clean β-Si3N4(0001) surface, S atom (in C2H5S; bonded to C, and to N and Si of the surface) of reacted EtSH (split into C2H5S (on N and Si) and H (on Si)), coverage 0.67 per nm² / r2SCAN+rVV10 (remark: the surface is metastable, as it has a lower form; other products may be lower) / bond length S-C: 1.82 Å / bond length S-N (to the surface): 1.69 Å / bond length S-Si (to the surface): 2.36 Å / height above the adsorbate-free surface's top heavy atom: 1.0 Å
gas-phase reaction MoOF4 + cyclo[NHSiH2NHSiH2] → MoO(cyclo[NSiH2NHSiH2])F3 + HF, second reactant: a molecular model of a silazane ring of two Si; surface modeled: silicon nitride / PBE0-D3(BJ)//ωB97X-D3(BJ) (ωB97X-V for some structures) (remark: not checked against measurements; the saddle lies below the separated products; a structure keeps a stray imaginary mode) / activation enthalpy at 298 K (from separated reactants, singlet path): 10.3 kJ/mol
the gas-phase reaction Ir(Me-amd)(C2H4)2 + H2 → IrH(C2H4)2 + HMe-amd, Me-amd: N,N'-dimethylacetamidinato / CCSD(T)//PBE0-D3(BJ) (remark: not checked against measurements) / reaction enthalpy at 298 K: 122.6 kJ/mol
bare Ru(0001) slab, surface Ru atom (bonded to 9 Ru, and to C and W of the adsorbate; level with the adsorbate-free surface's top heavy atom; one of 2 alike) beside reacted W(CO)6 (split into C5O5W (on Ru) and CO (on Ru)), coverage 0.99 per nm² / r2SCAN on r2SCAN+rVV10 geometries (remark: other products may be lower) / Bader charge of Ru (ground state): -0.06 e / Bader charge of Ru (with the core hole, counting its charge): -0.36 e / range of the initial-state Ru 3d5/2 shifts over the like atoms (highest less lowest): 0.06 eV
hydroxylated m-ZrO2(-111), bridging OH coverage 4.5 nm⁻², reaction O-H* + Ru(EtCp)2 → O-Ru(EtCp)* + EtCpH (Ru(EtCp)2 = bis(ethylcyclopentadienyl)ruthenium) at a full inhibitor layer of bis(dimethylamino)dimethylsilane (bound by SiMe2(NMe2)2 + H* → SiC4H12N* + C2H7N; 2.3 per nm²), 1.33 nm² cell / optB88-vdW//r2SCAN+rVV10 (remark: not checked against measurements; from a constrained structure, not a true saddle; the reference layer relaxed to a lower form) / transition-state energy (relative to the separated reactants): 6.03 eV / activation barrier (from the adsorbed state): 6.81 eV / shift of the transition-state energy by the inhibitor (inhibited less uninhibited surface, each at its best site): 5.50 eV
reaction Al(C2H5)3* + Ti(N(CH3)2)2Cl2* → Al(C2H5)3Cl* + Ti(N(CH3)2)2Cl* on Al-terminated Al3Ti(110) / harmonic transition-state theory on optB88-vdW//rev-vdW-DF2 (remark: the same calculation in rev-vdW-DF2 missed its lab check on barriers; the program warned about an electronic state; close to its periodic image, so may depend on the cell's size; a lower path, on which other bonds change too, may exist; a reactant or product has no intact minimum) / log10 of the backward rate constant in s⁻¹ (300 °C, per site at unit coverages): 1.0
clean silicon (001) 2×1 surface under an equibiaxial in-plane strain of −1.5%, reaction C (adatom) + Si (top layer) → C (top layer) + Si (adatom) (an adatom's exchange into the top layer), 2.29 nm² cell / rev-vdW-DF2//r2SCAN+rVV10 (remark: not checked against measurements) / reaction energy: -0.54 eV
a-In–Ga–Zn–O with cation ratio In:Ga:Zn = 4:1:1, O atom (neighbours Ga at 1.82 Å (which has 4 O), Zn at 1.85 Å (4 O), In at 2.22 Å (4 O); 3.37 Å from the defect) at an O vacancy (charge 0; the missing O was bonded to 3 In and 1 Ga; nearest metals Ga at 1.5 Å, In at 1.8 Å, In at 2.3 Å, In at 2.8 Å and In at 3.8 Å), 1 eV broadening, energy scale calibrated to ZnO's measured peak / r2SCAN with a full core hole (remark: not checked against measurements; a learned potential made the glass) / peak cross-section of the O K-edge absorption (1st of 6 peaks): 0.82 Mb / peak cross-section of the O K-edge absorption (2nd of 6 peaks): 0.86 Mb / peak cross-section of the O K-edge absorption (3rd of 6 peaks): 0.79 Mb / peak cross-section of the O K-edge absorption (4th of 6 peaks): 0.61 Mb / peak cross-section of the O K-edge absorption (5th of 6 peaks): 0.51 Mb / peak cross-section of the O K-edge absorption (6th of 6 peaks): 0.50 Mb
B2 NiAl, Zn(Al) center / DFT (r2SCAN) (remark: not checked against measurements) / relaxation volume: -0.3 Å³ / slope of the formation energy with tensile biaxial strain in the (001) plane: 3 meV/% / slope of the formation energy with tensile strain under uniaxial stress along [100]: 1 meV/%
gaseous RuCpH⁻, doublet, anion of: (cyclopentadienyl)hydridoruthenium / ωB97M-V//ωB97X-D3(BJ) (remark: a ground state's spin is unsure) / electronic energy of the quartet relative to the doublet: 0.01 eV
(Sc, Cl) co-doped rutile TiO2 with 1 Sc replacing Ti and 1 Cl replacing O in 8 formula units, lowest arrangement found, stress-free, space group Cm, the ideal rutile cell's axes a ≤ b / r2SCAN+rVV10 (remark: not checked against measurements; undoped rutile TiO2 comes out much too soft; includes local shifts around the defects) / mean polar displacement of Ti along a: 0.083 Å / mean polar displacement of Ti along b: 0.058 Å / mean polar displacement of Ti along c: 0.000 Å
gaseous Si(SiH3), name: (silyl)silicon / ωB97M-V//ωB97X-D3(BJ) / ground-state spin multiplicity: 2
a-In–Ga–Zn–O with cation ratio In:Ga:Zn = 4:2:3, O atom (neighbours Ga at 1.84 Å (which has 4 O), Ga at 1.84 Å (4 O), In at 2.20 Å (6 O)), defect-free, quenched sample 3, 1 eV broadening, energy scale calibrated to ZnO's measured peak / LAK with a full core hole on r2SCAN geometries (remark: such values missed their lab check; a learned potential made the glass) / onset of the O K-edge absorption (where the cross-section reaches 0.25 Mb): 532.64 eV / centroid of the O K-edge absorption (over 528 to 548 eV): 538.42 eV / peak energy of the O K-edge absorption (1st of 3 peaks): 535.3 eV / peak energy of the O K-edge absorption (2nd of 3 peaks): 537.6 eV / peak energy of the O K-edge absorption (3rd of 3 peaks): 545.7 eV
OH-terminated α-cristobalite SiO2(101) bearing 4.9 single Si–OH groups per square nanometer, surface O atom (bonded to Si, and to Al of the adsorbate; 0.3 Å below the adsorbate-free surface's top heavy atom) beside the adsorbed product of the step O-SiMe3* + [AlMe2(OiPr)]2 → O-Al2Me3(OiPr)2* + SiMe4 (earlier: SiMe3(NMe2) binds at O-H and loses NMe2 as HNMe2), coverage 0.61 per nm² / PBEsol ΔSCF on r2SCAN+rVV10 geometries (remark: its lab check passed, but had no case like this; the product may have lower forms) / core-level O 1s binding energy (from the vacuum level of the adsorbate-free surface, calibrated to one measured line): 536.79 eV / core-level O 1s binding-energy shift (relative to the substrate's own line): -1.15 eV
the reaction acac* → CH3C(O)CHC(CH2)O* + H* on Al/Sc-terminated Al3Sc(111), acac: acetylacetonate / harmonic transition-state theory on r2SCAN+rVV10//rev-vdW-DF2 (remark: the same calculation in rev-vdW-DF2 missed its lab check on barriers) / log10 of the forward rate constant in s⁻¹ (200 °C): 5.7 / log10 of the forward rate constant in s⁻¹ (300 °C): 6.9 / log10 of the forward rate constant in s⁻¹ (400 °C): 7.7 / log10 of the backward rate constant in s⁻¹ (300 °C, per site at unit coverages): 4.8
amorphous HfO2 film surface with an areal OH density of 6.7/nm², reaction [C2H5O]* + MoCl5 → Cl* + [C2H5O]MoCl4 at a full inhibitor layer of ethanol (bound by EtOH + OH* → C2H5O* + H2O; 5.9 per nm²), 1.19 nm² cell / optB88-vdW//r2SCAN+rVV10 (remark: not checked against measurements; one patch of a glass that a learned potential made) / reaction energy (from the separated reactants to the adsorbed products): -1.49 eV / reaction energy (from the separated reactants to the separated products): -0.48 eV
Ru2Si [Pnma], Ru-Si divacancy / PBEsol + transition-state theory with r2SCAN vibrations (remark: the same calculation in r2SCAN missed its lab check on diffusion in compounds; its lowest form is 2 × Ru vacancy plus Ru on Si's site; a lower path may exist) / log10 of the defect's own diffusion coefficient in cm²/s at 300 °C (along a): -19.3
hcp Ru0.5Re0.5 random solid solution with the (0001) plane displaced by (1/2)(1/3)[1-100], without segregation / RPBE on r2SCAN geometries (remark: not checked against measurements) / generalized stacking fault energy: 850 mJ/m²
the gas-phase dissociation ZrCl4(AsH3) → ZrCl4 + AsH3 / r2SCAN-D4//ωB97X-D3(BJ) (remark: not checked against measurements) / bond dissociation energy at 0 K: 0.25 eV
gas-phase ion-pair formation e⁻ + HfH(iPr)3 → HfH(iPr)2⁺ (rearranged) + iPr⁻ + e⁻ / PBE0-D3(BJ)//ωB97X-D3(BJ) (remark: not checked against measurements) / thermochemical threshold energy at 0 K: 8.76 eV
diamond cubic Si [Fd-3m], interstitial F next to interstitial F, in its lowest form at each charge / hybrid DFT (HSE06) (remark: the pair may not be bound; a charge isn't stable at this strain) / transition level above the valence band top at a hydrostatic volume change of -1.5% (+2/0): -0.040 eV / transition level above the valence band top at -2% biaxial strain in the (001) plane in the most favourable orientation (+2/0): -0.227 eV / transition level above the valence band top at +2% biaxial strain in the (001) plane in the most favourable orientation (+2/0): -0.189 eV / transition level above the valence band top at -1% strain under uniaxial stress along [110] in the most favourable orientation (+2/0): -0.070 eV / transition level above the valence band top at +1% strain under uniaxial stress along [110] in the most favourable orientation (+2/0): -0.053 eV
pair of neutral Ru and In atoms in vacuum, lowest electronic state found, head-on collision, by centre-of-mass energy / scalar-relativistic LDA (remark: not checked against measurements) / distance of closest approach (at 1000 eV): 0.701 Å / distance of closest approach (at 3000 eV): 0.504 Å
•C≡Si3 defect near the interface of SiO2 on polar-face 4H-SiC in model 3, 0.7 Å into the 4H-SiC from interface 2, the C face, (000-1), of 4H-SiC against SiO2, total charge 0, reaction: C• + H2 → C-H + H / RPBE (remark: one path at one site in one model; the same calculation in HSE06 missed its lab check) / energy of the initial state relative to the neutral dangling bond alone and H2 in the gas: 0.36 eV / energy of the transition state relative to the neutral dangling bond alone and H2 in the gas: 0.64 eV / energy of the final state relative to the neutral dangling bond alone and H2 in the gas: 0.56 eV / reaction energy from separated reactants to separated products: 0.28 eV
a-InGaZnO4, O atom (bonded to 1 In, 1 Ga and 1 Zn; 3.03 Å from the defect) at an O vacancy holding two H (charge 0; as two H on metals; the missing O was bonded to 2 Ga and 1 Zn; nearest metals Ga at 1.7 Å, Ga at 1.9 Å, Zn at 2.0 Å, Zn at 3.8 Å and In at 3.9 Å) / DFT (r2SCAN) (remark: not checked against measurements; a learned potential made the glass; with the core hole its sign may differ) / initial-state O 1s binding-energy shift (relative to its element's mean in the defect-free film): -0.26 eV / initial-state O 1s binding-energy shift (relative to the same atom without the defect): 0.02 eV
gas-phase ion-pair formation e⁻ + ZnCl(acac) → Zn(acac)⁺ + Cl⁻ + e⁻, acac: acetylacetonato / r2SCAN-D4//ωB97X-D3(BJ) (remark: not checked against measurements) / thermochemical threshold energy at 0 K: 7.91 eV
(111) facet of MgO, hydroxylated to 13.1 bridging OH per nm², O atom (in ClMoO2; bonded to Mo; accepting an H bond from O; one of 2 alike) of the adsorbed product of the step O-H* + MoO2Cl2 → O-MoO2Cl* + HCl, coverage 1.09 per nm² / r2SCAN on r2SCAN+rVV10 geometries (remark: the product may have lower forms) / Bader charge of O (ground state): -0.85 e
cubic Y2O3, V(O) center, charge +2 / DFT (r2SCAN) / Bader charge of O (mean over 2 atoms 3.7 Å from the defect's centre): -1.46 e / Bader charge of O (one atom 4.0 Å from the defect's centre): -1.46 e / Bader charge of O (mean over 2 atoms 4.6 Å from the defect's centre): -1.44 e
the antiphase boundary on (0 1 1) with displacement vector 1/2[1 0 0] in fluorite AuAl2 / DFT (r2SCAN) / excess volume per area: 0.02 Å / shortest Al-Al distance: 2.73 Å / shortest Al-Au distance: 2.58 Å / shortest Au-Au distance: 3.09 Å
gas-phase reaction Ga(NMe2)2(OH) → Ga(NMe2)(OH) + NMe2 / a collision-limit estimate on CCSD(T)//PBE0-D3(BJ) (remark: not checked against measurements) / log10 of an upper bound on the high-pressure rate constant in s⁻¹ (200 °C): -14.9 / log10 of an upper bound on the high-pressure rate constant in s⁻¹ (300 °C): -8.9 / log10 of an upper bound on the high-pressure rate constant in s⁻¹ (400 °C): -4.7
gas-phase dissociative electron attachment e⁻ + YCl2(NEtMe) → YCl(NEtMe)⁻ + Cl / r2SCAN-D4//ωB97X-D3(BJ) (remark: not checked against measurements) / thermochemical threshold energy at 0 K: 4.56 eV
an adlayer of atomic H on Si-terminated C54-TiSi2(111), 1.36 nm² cell / rev-vdW-DF2 (remark: the surface itself rearranges) / work function (22.0 per nm²): 4.73 eV / mean Bader charge per adsorbate (22.0 per nm²): -0.60 e / work function (23.5 per nm²): 4.61 eV / mean Bader charge per adsorbate (23.5 per nm²): -0.60 e
the gas-phase dissociative electron attachment e⁻ + Co(MeCp)(CO) → Co(CO)⁻ + MeCp / r2SCAN-D4//ωB97X-D3(BJ) (remark: not checked against measurements) / thermochemical threshold energy at 0 K: 2.79 eV